Formula & Space group & System & Method & Remark & Result \\
\hline
SiZr & Cmcm & V_ZrV_Si & RPBE + transition-state theory with r2SCAN vibrations & the same calculation in r2SCAN missed its lab check on diffusion in compounds & log10 of the defect's own diffusion coefficient in cm²/s at 300 °C (along a) -18.2 \\
AlN & P63mc & threading edge (a-type) dislocation, Burgers vector 1/3⟨11-20⟩, line along [0001], glide plane (1-100), core structure: 5/7 ring, dipole array with cores 18 Å apart & r2SCAN & not checked against measurements; microscopy shows another core structure & smallest bond angle (at the core) 80 degrees; largest bond angle (at the core) 135 degrees \\
Mo((CH3)3CN)2(HN(CH3)2)(N(CH3)2)(NH) adsorbed on Mo/N-terminated β-Mo2N(001) & - & - & rev-vdW-DF2 & - & net Bader charge on the adsorbate -1.55 e; work function change on adsorption (one adsorbate per 1.62 nm²) -1.30 eV; highest harmonic wavenumber of the adsorbate 3401 cm-1 \\
clean Rh(111) & - & Cl atom (bonded to 3 Rh of the surface; one of 2 alike) of reacted SOCl2 (split into OS (on Rh) and 2 × Cl (on Rh)), adsorbed at an areal density of 1.01/nm² & PBEsol ΔSCF on r2SCAN+rVV10 geometries & not checked against measurements; other products may be lower & core-level Cl 2p3/2 binding-energy shift (relative to Cl bonded to S in gaseous SOCl2, after adding the adsorbate-free surface's work function) -2.44 eV \\